Computed values

Sr3SiO (Pnma), (001) surface, 3.5 Å film
functional: r2SCAN
electron affinity: 2.25 eV

Si4GeSn3 (R3), neutral Sn-on-Ge antisite, 32-atom cell, from the pure elements
functional: r2SCAN
energy of formation: -0.11 eV

Cs2HgBr (Cmcm)
functional: OFR2
remark: doubtful: it includes the strain energy of another functional's geometry
formation enthalpy: -1.08 eV atom⁻¹

Cd2OSe (I-42d), (110) surface, 7.9 Å film
functional: PBEsol
electron affinity: 4.82 eV

Ag4Zn (C2/m)
functional: MACE-MPA-0 (machine-learned potential)
remark: without LO-TO splitting
top zone-centre optical mode: 143 cm^-1

calcium tin sulfide CaSn$_{2}$S$_{4}$ (Ama2), neutral S vacancy (VS) (3-fold site), 28-atom cell, from the pure elements
functional: r2SCAN
energy of formation: 1.24 eV

intermetallic Sc$_{2}$Ag$_{3}$ (I4/mmm), (1 1 0) surface plane, 4.9 Å film
functional: PBEsol
vacuum work function: 3.86 eV

rubidium lithium cobalt chloride Rb$_{2}$LiCoCl$_{6}$ (P$\bar{3}$m1)
functional: PET-OMat-S (machine-learned potential)
formation enthalpy: -1.60 eV atom⁻¹

Au6CuSn12 (R-3), (10-11) surface, 7.7 Å film
functional: optB86b-vdW
mean density of states in a window of roughly ±0.2 eV centred on E$_{F}$: 0.417 states/eV per atom

AlCaSiH (P3m1), (11$\bar{2}$0) surface plane, 6.2 Å film
functional: r2SCAN
electron affinity: 3.76 eV

rock-salt InAs (Fm-3m), Bi substituting for As, 1 in 16
functional: HSE03
remark: doubtful
mean density of states in a window of roughly ±0.4 eV centred on E$_{F}$: 0.502 states/eV per atom

BaY3Ru, (001) film, about 13 Å thick (on the ordered crystal's own axes)
functional: HSE06
vacuum work function: 2.77 eV

plutonium oxide chloride (PuOCl) (P4/nmm)
functional: PBEsol
lattice constant a: 3.926 Å
c lattice constant: 6.686 Å
calculated density: 9.525 g/cc
nearest-neighbor distance averaged over all atoms: 2.537 Å
average distance d$_{avg}$ from Cl to the 18 nearest atoms: 3.354 Å
expt.: a = 4.012, c = 6.782 Å (tetragonal), density = 8.81 g/cm³ (tetragonal, PbFCl type)

strontium nickel zinc fluoride SrNi$_{2}$ZnF$_{8}$ (Cmmm)
functional: r2SCAN
average volume per atom: 13.0 Å³ per atom

W2Ir9Pt (P4/mmm), neutral W vacancy, 48-atom cell
functional: HSE06
mean density of states in a window of roughly ±0.4 eV centred on E$_{F}$: 0.529 states/eV per atom

Nb$_{4}$Ta$_{2}$As$_{3}$P$_{3}$ (Imm2), neutral As vacancy (VAs) (site 1 of 3), 48-atom cell, from the pure elements
functional: HSE06
remark: doubtful: it includes the strain energy of another functional's geometry
energy of formation: 4.45 eV